Simulation summary

orthorhombic CdZnS2 (space group Pmc2_1, No. 26), p-type conduction by HSE06+SOC → highest power factor over relaxation time (300 K) 9.6 ×10¹⁰ W/(m K² s), highest power factor over relaxation time (600 K) 30 ×10¹⁰ W/(m K² s), highest power factor over relaxation time (900 K) 53 ×10¹⁰ W/(m K² s)
HgCd3Te4 (space group P-4m2), at 300 K by r2SCAN+rVV10 → lattice thermal conductivity 1.0 W/(m K), isotopically pure lattice thermal conductivity 1.0 W/(m K), lattice thermal conductivity in 100 nm grains 0.79 W/(m K), lattice thermal diffusivity 0.89 mm²/s, isochoric heat capacity 1.17 MJ/(m³ K), heat capacity weighted anharmonic linewidth percent of frequency 4.4
monoclinic Ag2HgSnSe2S2 (space group C2, No. 5), electron transport by HSE06+SOC → highest power factor over relaxation time (300 K) 1.2 ×10¹⁰ W/(m K² s), highest power factor over relaxation time (600 K) 3.5 ×10¹⁰ W/(m K² s), highest power factor over relaxation time (900 K) 6.4 ×10¹⁰ W/(m K² s)
monoclinic CuBr2 (space group C2/m, No. 12), at a temperature of 300 K by r2SCAN+rVV10 → median free path (heat carriers) 17 nm, median speed (heat carriers) 2.4 km/s, median lifetime (heat carriers) 7.1 ps